First-principles data

| formula | space group | case | functional | result | measured |
|---|---|---|---|---|---|
| InGaZnO4 | R3m | -3% biaxial strain in the (11-20) plane | PBEsol on HSE06 bands+SOC | μ_n (directional avg., T = 300 K) 314.3 cm2/V·s; electron mobility (strain-plane average, 300 K) 298.2 cm2/V·s; electron mobility perpendicular to the strained plane at room temperature 346.5 cm2/V·s | InGaZnO4 (amorphous): electron mobility = 10 cm²/(V s) (Hall mobility, low-quality film (low laser fluence), annealed at 400 C) |
| AuIn₅ | P4/mmm, #123 | - | r²SCAN | ρ_calc 8.739 g/cm3; mean NN distance 3.150 Å; unit-cell edge length a 3.320 Å; unit-cell edge length c 13.29 Å; average Au-site bond length (12 nearest neighbors) 3.093 Å | - |